First-principles data

| crystal | space group | system | method | length of lattice vector a [Å] | lattice constant b [Å] | lattice parameter c [Å] | ⟨d$_{NN}$⟩ (dopant site, 3-fold coordination) [Å] | ΔV/V (per-atom volumes) [%] |
|---|---|---|---|---|---|---|---|---|
| TaMo3Se7Te | P1 | Sb substituting for Se (site 1 of 7), 1 in 14 | r2SCAN+D3(BJ) | 3.395 | 5.874 | 13.35 | 2.717 | 0.205 |